Ta5Cr4Ru (P4/mmm) was studied in DFT (r2SCAN), where its theoretical band gap equals 0.00 eV. Dy$_2$Y$_2$BICl$_4$ (C2/m, #12) was studied in hybrid DFT (HSE06) (remark: 4f levels left out), where its theoretical band gap equals 0.00 eV.